Task: estimate the r2SCAN result for an O atom (bonded to 2 Ga and 1 Zn; 3.71 Å from the defect) at interstitial H (charge +1; as a hydroxyl; nearest metals Ga at 2.4 Å, In at 2.7 Å, Ga at 3.3 Å, Zn at 3.5 Å and Ga at 3.7 Å) in a-InGaZnO4 at a low density of 4.75 g/cm³ (remark: such values missed their lab check; a learned potential made the glass).
Answer: ¹⁷O NMR quadrupolar coupling parameter C_Q 5.26 MHz and electric field gradient asymmetry parameter 0.21

Task: estimate the r2SCAN result for an O atom (bonded to 1 Ga and 3 Zn at 1.88 to 2.11 Å) in amorphous indium gallium zinc oxide with an atomic ratio of In:Ga:Zn = 1:3:2 (defect-free, quenched sample 7) (remark: such values missed their lab check; a learned potential made the glass).
Answer: ¹⁷O NMR quadrupolar coupling parameter C_Q -1.89 MHz and electric field gradient asymmetry parameter 0.19

Task: estimate the r2SCAN result for an O atom (bonded to 1 In, 1 Ga and 1 Zn at 1.86 to 2.14 Å) in amorphous indium gallium zinc oxide with an atomic ratio of In:Ga:Zn = 1:1:4 (defect-free, quenched sample 4) (remark: such values missed their lab check; a learned potential made the glass).
Answer: ¹⁷O NMR quadrupolar coupling parameter C_Q 4.78 MHz and electric field gradient asymmetry parameter 0.38

Q: What does r2SCAN with semicore states give for an O atom (bonded to 4 Ga at 1.83 to 2.09 Å) in amorphous Ga2O3 (defect-free, quenched sample 3) (remark: such values missed their lab check; a learned potential made the glass)?
A: The ¹⁷O NMR quadrupolar coupling parameter C_Q is -3.11 MHz.

Task: estimate the HSE06 on r2SCAN geometries result for an O atom (bonded to 2 In and 2 Zn at 2.00 to 2.25 Å) in amorphous indium zinc oxide with an atomic In:Zn ratio of 1:1 (defect-free, quenched sample 4) (remark: such values missed their lab check; a learned potential made the glass).
Answer: ¹⁷O NMR quadrupolar coupling parameter C_Q -1.18 MHz

Task: estimate the LAK on r2SCAN geometries result for an O atom (bonded to 3 In and 1 Zn at 2.01 to 2.28 Å) in amorphous indium zinc oxide with an atomic In:Zn ratio of 5:1 (defect-free, quenched sample 1) (remark: such values missed their lab check; a learned potential made the glass).
Answer: ¹⁷O NMR quadrupolar coupling parameter C_Q -2.99 MHz

Task: estimate the r2SCAN with semicore states result for an O atom (bonded to 3 In and 1 Ga at 2.09 to 2.24 Å) in amorphous In-Ga-Zn oxide (In:Ga:Zn = 10:1:1) (defect-free, quenched sample 4) (remark: such values missed their lab check; a learned potential made the glass; the sign means little, as η is near 1).
Answer: ¹⁷O NMR quadrupolar coupling parameter C_Q 2.02 MHz

Q: What does r2SCAN give for an O atom (bonded to 2 In and 1 Ga; 2.52 Å from the defect) at an O vacancy holding one H (charge -1; as H on metal; the missing O was bonded to 3 In and 1 Ga; nearest metals Ga at 1.6 Å, In at 1.7 Å, In at 2.3 Å, In at 2.5 Å and Ga at 3.7 Å) in amorphous indium gallium zinc oxide with an atomic ratio of In:Ga:Zn = 3:2:1 (remark: such values missed their lab check; a learned potential made the glass; it may ionize in a larger cell; metals trap two of the electrons, and in HSE06 such forms are almost never as stable as charge +1)?
A: The ¹⁷O NMR quadrupolar coupling parameter C_Q is 5.36 MHz and the electric field gradient asymmetry parameter is 0.20.

Q: What does r2SCAN with semicore states give for an O atom (bonded to 4 In at 2.15 to 2.34 Å) in amorphous In2O3 (defect-free, quenched sample 1) (remark: such values missed their lab check; a learned potential made the glass)?
A: The ¹⁷O NMR quadrupolar coupling parameter C_Q is 4.72 MHz.

Task: estimate the r2SCAN with semicore states result for an O atom (bonded to 2 In and 2 Ga at 1.93 to 2.25 Å) in amorphous indium gallium oxide with an atomic In:Ga ratio of 1:1 (defect-free, quenched sample 1) (remark: such values missed their lab check; a learned potential made the glass).
Answer: ¹⁷O NMR quadrupolar coupling parameter C_Q -3.02 MHz

Task: estimate the HSE06 on r2SCAN geometries result for an O atom (of a hydroxyl; neighbours Zn at 2.02 Å (which has 5 O), Zn at 2.19 Å (4 O), In at 2.21 Å (5 O); H at 0.978 Å; 0.98 Å from the defect) at interstitial H (charge +1; as a hydroxyl; nearest metals Zn at 2.3 Å, Ga at 2.5 Å, In at 2.7 Å, Zn at 2.8 Å and Ga at 3.0 Å) in amorphous indium gallium zinc oxide with an atomic ratio of In:Ga:Zn = 1:2:1 (remark: such values missed their lab check; a learned potential made the glass; includes a lasting rearrangement of the glass).
Answer: ¹⁷O NMR quadrupolar coupling parameter C_Q -5.48 MHz and electric field gradient asymmetry parameter 0.75

Q: What does HSE06 on r2SCAN geometries give for an O atom (bonded to 2 In and 2 Zn; 3.61 Å from the defect) at interstitial H (charge -1; as a hydroxyl; nearest metals Zn at 2.5 Å, Ga at 2.5 Å, In at 2.8 Å, Zn at 2.8 Å and In at 3.0 Å) in amorphous indium gallium zinc oxide with an atomic ratio of In:Ga:Zn = 2:2:1 (remark: such values missed their lab check; a learned potential made the glass; metals trap two of the electrons, and in HSE06 such forms are almost never as stable as charge +1)?
A: The ¹⁷O NMR quadrupolar coupling parameter C_Q is 1.98 MHz.

Task: estimate the HSE06 on r2SCAN geometries result for an O atom (bonded to 5 Zn; to 4 Zn without the defect; 3.82 Å from the defect) at an O vacancy (charge +2; the missing O was bonded to 4 Zn; nearest metals Zn at 2.4 Å, Zn at 2.5 Å, Zn at 2.5 Å, Zn at 2.6 Å and Zn at 2.8 Å) in amorphous indium zinc oxide with an atomic In:Zn ratio of 1:3 (remark: such values missed their lab check; a learned potential made the glass).
Answer: ¹⁷O NMR quadrupolar coupling parameter C_Q 2.23 MHz

Q: What does r2SCAN give for an O atom (bonded to 3 Ga and 1 Zn; to 2 Ga and 1 Zn without the defect; 3.52 Å from the defect) at interstitial H (charge -1; as a hydroxyl; nearest metals Ga at 2.4 Å, Zn at 2.4 Å, Ga at 2.7 Å, Ga at 2.8 Å and Ga at 2.8 Å) in amorphous gallium zinc oxide with an atomic Ga:Zn ratio of 1:1 (remark: such values missed their lab check; a learned potential made the glass; metals trap two of the electrons, and in HSE06 such forms are almost never as stable as charge +1; includes a lasting rearrangement of the glass; the sign means little, as η is near 1)?
A: The ¹⁷O NMR quadrupolar coupling parameter C_Q is 2.84 MHz and the electric field gradient asymmetry parameter is 0.92.

Task: estimate the LAK on r2SCAN geometries result for an O atom (bonded to 1 In, 1 Ga and 1 Zn at 1.84 to 2.18 Å) in amorphous In-Ga-Zn oxide (In:Ga:Zn = 5:1:3) (defect-free, quenched sample 4) (remark: such values missed their lab check; a learned potential made the glass).
Answer: ¹⁷O NMR quadrupolar coupling parameter C_Q 5.07 MHz

Q: What does r2SCAN give for an O atom (bonded to 2 In, 1 Ga and 1 Zn; 3.39 Å from the defect) at interstitial H (charge -1; as H on metal; nearest metals Ga at 1.6 Å, Ga at 2.1 Å, Ga at 3.1 Å, In at 3.2 Å and In at 3.2 Å) in amorphous indium gallium zinc oxide with an atomic ratio of In:Ga:Zn = 3:1:1 (remark: such values missed their lab check; a learned potential made the glass; usually not the lowest form at this charge)?
A: The ¹⁷O NMR quadrupolar coupling parameter C_Q is 2.03 MHz and the electric field gradient asymmetry parameter is 0.56.

Task: estimate the HSE06 on r2SCAN geometries result for an O atom (bonded to 1 Ga and 3 Zn at 1.87 to 2.13 Å) in amorphous indium gallium zinc oxide with an atomic ratio of In:Ga:Zn = 1:1:2 (defect-free, quenched sample 5) (remark: such values missed their lab check; a learned potential made the glass).
Answer: ¹⁷O NMR quadrupolar coupling parameter C_Q 3.59 MHz

Task: estimate the HSE06 on r2SCAN geometries result for an O atom (bonded to 1 Ga and 3 Zn; 3.24 Å from the defect) at interstitial H (charge -1; as a hydroxyl; nearest metals Zn at 2.4 Å, Zn at 2.5 Å, Zn at 2.6 Å, Ga at 2.6 Å and Zn at 3.0 Å) in amorphous In-Ga-Zn oxide (In:Ga:Zn = 1:3:6) (remark: such values missed their lab check; a learned potential made the glass; metals trap two of the electrons, and in HSE06 such forms are almost never as stable as charge +1; includes a lasting rearrangement of the glass; the sign means little, as η is near 1).
Answer: ¹⁷O NMR quadrupolar coupling parameter C_Q -2.13 MHz

Task: estimate the r2SCAN with semicore states result for an O atom (bonded to 2 In and 2 Zn at 1.91 to 2.28 Å) in amorphous indium gallium zinc oxide with an atomic ratio of In:Ga:Zn = 4:2:3 (defect-free, quenched sample 5) (remark: such values missed their lab check; a learned potential made the glass).
Answer: ¹⁷O NMR quadrupolar coupling parameter C_Q 2.11 MHz

Q: What does HSE06 on r2SCAN geometries give for an O atom (bonded to 1 In, 1 Ga and 2 Zn; 3.41 Å from the defect) at an O vacancy holding two H (charge 0; as two H on metals; the missing O was bonded to 2 In and 1 Ga; nearest metals Ga at 1.8 Å, In at 2.1 Å, In at 2.4 Å, Ga at 3.4 Å and Zn at 3.5 Å) in amorphous indium gallium zinc oxide with an atomic ratio of In:Ga:Zn = 3:1:2 (remark: such values missed their lab check; a learned potential made the glass)?
A: The ¹⁷O NMR quadrupolar coupling parameter C_Q is 2.34 MHz.

Task: estimate the r2SCAN result for an O atom (bonded to 3 Ga at 1.86 to 1.93 Å) (the highest in coupling of 3 such) in amorphous gallium zinc oxide with an atomic Ga:Zn ratio of 5:1 (defect-free, quenched sample 1) (remark: such values missed their lab check; a learned potential made the glass).
Answer: ¹⁷O NMR quadrupolar coupling parameter C_Q 6.63 MHz and electric field gradient asymmetry parameter 0.29

Q: What does LAK on r2SCAN geometries give for an O atom (bonded to 3 In and 1 Ga; 3.19 Å from the defect) at interstitial H (charge -1; as H on metal; nearest metals In at 1.7 Å, In at 2.1 Å, In at 3.1 Å, Ga at 3.2 Å and Ga at 3.4 Å) in amorphous indium gallium zinc oxide with an atomic ratio of In:Ga:Zn = 4:1:1 (remark: such values missed their lab check; a learned potential made the glass; usually not the lowest form at this charge; the sign means little, as η is near 1)?
A: The ¹⁷O NMR quadrupolar coupling parameter C_Q is -3.18 MHz.

Q: What does r2SCAN give for an O atom (bonded to 1 In and 3 Zn; 2.21 Å from the defect) at interstitial H (charge +1; as a hydroxyl; nearest metals Zn at 2.4 Å, Zn at 2.6 Å, Zn at 2.6 Å, In at 2.7 Å and Zn at 2.8 Å) in amorphous indium zinc oxide with an atomic In:Zn ratio of 1:2 (remark: such values missed their lab check; a learned potential made the glass)?
A: The ¹⁷O NMR quadrupolar coupling parameter C_Q is 2.50 MHz and the electric field gradient asymmetry parameter is 0.72.

Task: estimate the r2SCAN result for an O atom (bonded to 3 In and 1 Zn at 2.03 to 2.30 Å) in amorphous indium zinc oxide with an atomic In:Zn ratio of 2:1 (defect-free, quenched sample 1) (remark: such values missed their lab check; a learned potential made the glass; the sign means little, as η is near 1).
Answer: ¹⁷O NMR quadrupolar coupling parameter C_Q 3.43 MHz and electric field gradient asymmetry parameter 0.95

Task: estimate the r2SCAN result for an O atom (bonded to 2 In and 2 Zn at 2.01 to 2.23 Å) (the higher in coupling of 2 such) in amorphous In-Ga-Zn oxide (In:Ga:Zn = 2:1:3) (defect-free, quenched sample 2) (remark: such values missed their lab check; a learned potential made the glass).
Answer: ¹⁷O NMR quadrupolar coupling parameter C_Q 3.42 MHz and electric field gradient asymmetry parameter 0.30